A (110)-oriented surface of IrGaGe2 [Cmcm, no. 63] (film thickness 3.6 Å) was studied in HSE06 hybrid DFT, where its computed energy gap equals 0.00 eV. Within HSE06 hybrid DFT, a neutral vacant tellurium site (VTe) (site 1 of 2) in ordered CdS0.4Te0.6 [Imm2, no. 44] (30-site supercell, all Δμ = 0 relative to the elemental phases) (remark: doubtful: it includes the strain energy of another functional's geometry) is found to have an energy of formation of 2.75 eV. Within PBEsol+DMFT, a niobium atom occupying a tantalum lattice site (NbTa) in HfTaFe4 [F-43m, no. 216] (doped with 25% niobium) is found to have a maximum long-time d-shell magnetic moment in the paramagnetic phase of 0.872 Bohr magnetons and a highest instantaneous on-site magnetic moment of the d electrons of 2.007 Bohr magnetons. An indium atom occupying a gallium lattice site (InGa) (site 3 of 3) in Ga3AlP3As [Pmm2, no. 25] (1 of 12 replaced) was studied in DFT (PBEsol), where its computed maximum bandgap in the neighbourhood of the Fermi energy equals 1.263 eV and its computed energy separation between the highest filled and lowest empty states equals 1.263 eV. Within DFT (PBEsol), Bi2Sb2As3P [Cm, no. 8] is found to have a ΔE_f of 0.02 eV/atom. Within DFT (PBEsol), a palladium atom occupying a titanium lattice site (PdTi) in B2 TiCo (1 of 16 replaced) is found to have a substitutional energy of -0.27 eV. Within EAM (force field), a (100)-oriented surface of Mg4Zr5 [I4/mmm, no. 139] (film thickness 14.1 Å) is found to have a γ_surf of 1.39 J/m^2. ordered NbTe0.25S1.75 [P3m1, no. 156] was studied in DFT-LDA (remark: doubtful: it includes the strain energy of another functional's geometry), where its ΔE_f equals -1.16 eV/atom. A cadmium atom occupying a gallium lattice site (CdGa) (2-fold site) in CoGa5 [I4/mcm, no. 140] (1 of 20 replaced) was studied in HSE06 hybrid DFT, where its density of states N(E) averaged over approximately E_F ± 0.4 eV equals 0.327 states/eV per atom. Within r2SCAN meta-GGA, Cd2SPo [I-42d, no. 122] is found to have a m_h* (harmonic average over directions) of 0.127 m0, a G_VRH of 14.02 GPa, a Hill-averaged Young's modulus of 38.17 GPa, a single-crystal elastic constant C11 of 57.07 GPa, a single-crystal elastic constant C12 of 39.98 GPa and a single-crystal elastic constant C13 of 40.87 GPa. Zn3Al4Ga [R-3m, no. 166] was studied in HISS, where its incompressibility equals 82 GPa. A (001)-oriented surface of YNiAu [P2_1/c, no. 14] (film thickness 6.8 Å) was studied in r2SCAN meta-GGA, where its WF equals 3.79 eV.